* HgSbOSe (C2): DFT-r2SCAN (remark: doubtful: this method may have relaxed the cell to another structure than the given one) calculated energy gap 1.52 eV
* trigonal Ga2B4As3Sb3 (#156), -1% biaxial strain in the (0001) plane: M08-SO calculated energy gap 2.84 eV